Within DFT (r2SCAN), D03 Fe3Si is found to have a K_0 of 175 GPa.

Within r2SCAN+rVV10, Cmc21 Ca3Ti2O7(100) on Cmc21 ZrGeTe4(010) is found to have a work of separation of 0.304 J/m2, a shortest distance across the interface of 2.66 Å and an interface dipole of -0.949 eV.